Calculations on Ti<sub>3</sub>U<sub>2</sub>Si<sub>4</sub> in No. 14 with r²SCAN yield a partial DOS of U 6d states at E<sub>F</sub> per eV and U atom of 0.46, a partial DOS of U 5f states at E<sub>F</sub> per eV and U atom of 1.52, a partial DOS of Ti 3d states at E<sub>F</sub> per eV and Ti atom of 0.87 and a partial DOS of Si 3p states at E<sub>F</sub> per eV and Si atom of 0.11.

With r²SCAN, we obtain for In<sub>2</sub>AgMg<sub>4</sub> in No. 65 a partial DOS of Ag 4d states at E<sub>F</sub> per eV and Ag atom of 0.033, a partial DOS of In 5s states at E<sub>F</sub> per eV and In atom of 0.10 and a partial DOS of In 5p states at E<sub>F</sub> per eV and In atom of 0.56.

Calculations on Y2CBi in R-3m with r²SCAN yield a partial DOS of Y 4d states at E<sub>F</sub> per eV and Y atom of 0.37, a partial DOS of C 2p states at E<sub>F</sub> per eV and C atom of 0.015, a partial DOS of Bi 6s states at E<sub>F</sub> per eV and Bi atom of 0.009 and a partial DOS of Bi 6p states at E<sub>F</sub> per eV and Bi atom of 0.32.

With r²SCAN, we obtain for Al<sub>4</sub>Au<sub>4</sub>Y<sub>3</sub> in No. 71 a partial DOS of Y 4d states at E<sub>F</sub> per eV and Y atom of 0.95, a partial DOS of Au 5d states at E<sub>F</sub> per eV and Au atom of 0.072 and a partial DOS of Al 3p states at E<sub>F</sub> per eV and Al atom of 0.33.

Calculations on SnZn<sub>4</sub>Ag<sub>3</sub>Ba<sub>2</sub> in No. 115 with r²SCAN yield a partial DOS of Ba 5d states at E<sub>F</sub> per eV and Ba atom of 0.91, a partial DOS of Ag 4d states at E<sub>F</sub> per eV and Ag atom of 0.033, a partial DOS of Zn 3d states at E<sub>F</sub> per eV and Zn atom of 0.006, a partial DOS of Sn 5s states at E<sub>F</sub> per eV and Sn atom of 0.039 and a partial DOS of Sn 5p states at E<sub>F</sub> per eV and Sn atom of 0.39.

Calculations on Pt5Ag2Zn in I4/mmm with r²SCAN yield a partial DOS of Pt 5d states at E<sub>F</sub> per eV and Pt atom of 1.04, a partial DOS of Ag 4d states at E<sub>F</sub> per eV and Ag atom of 0.12 and a partial DOS of Zn 3d states at E<sub>F</sub> per eV and Zn atom of 0.011.

Calculations on HfZr3Sn2C2 in P3m1 with r²SCAN yield a partial DOS of Hf 5d states at E<sub>F</sub> per eV and Hf atom of 0.48, a partial DOS of Zr 4d states at E<sub>F</sub> per eV and Zr atom of 0.60, a partial DOS of Sn 5s states at E<sub>F</sub> per eV and Sn atom of 0.022, a partial DOS of Sn 5p states at E<sub>F</sub> per eV and Sn atom of 0.23 and a partial DOS of C 2p states at E<sub>F</sub> per eV and C atom of 0.061.

With r²SCAN, we obtain for Al<sub>2</sub>PtIrLa in No. 129 a partial DOS of La 5d states at E<sub>F</sub> per eV and La atom of 0.84, a partial DOS of La 4f states at E<sub>F</sub> per eV and La atom of 0.087, a partial DOS of Ir 5d states at E<sub>F</sub> per eV and Ir atom of 0.21, a partial DOS of Pt 5d states at E<sub>F</sub> per eV and Pt atom of 0.25 and a partial DOS of Al 3p states at E<sub>F</sub> per eV and Al atom of 0.52.

Calculations on RuZrSc in No. 12 with r²SCAN yield a partial DOS of Sc 3d states at E<sub>F</sub> per eV and Sc atom of 0.99, a partial DOS of Zr 4d states at E<sub>F</sub> per eV and Zr atom of 1.20 and a partial DOS of Ru 4d states at E<sub>F</sub> per eV and Ru atom of 0.39.

Calculations on InPt<sub>6</sub>Sc<sub>5</sub> in No. 71 with r²SCAN yield a partial DOS of Sc 3d states at E<sub>F</sub> per eV and Sc atom of 0.44, a partial DOS of Pt 5d states at E<sub>F</sub> per eV and Pt atom of 0.24, a partial DOS of In 5s states at E<sub>F</sub> per eV and In atom of 0.081 and a partial DOS of In 5p states at E<sub>F</sub> per eV and In atom of 0.47.

Calculations on Sc<sub>5</sub>AsS<sub>5</sub> in No. 12 with r²SCAN yield a partial DOS of Sc 3d states at E<sub>F</sub> per eV and Sc atom of 0.58, a partial DOS of As 4s states at E<sub>F</sub> per eV and As atom of 0.002, a partial DOS of As 4p states at E<sub>F</sub> per eV and As atom of 0.063 and a partial DOS of S 3p states at E<sub>F</sub> per eV and S atom of 0.047.

Calculations on CuNiSc<sub>2</sub> in No. 123 with r²SCAN yield a partial DOS of Sc 3d states at E<sub>F</sub> per eV and Sc atom of 0.72, a partial DOS of Ni 3d states at E<sub>F</sub> per eV and Ni atom of 0.47 and a partial DOS of Cu 3d states at E<sub>F</sub> per eV and Cu atom of 0.13.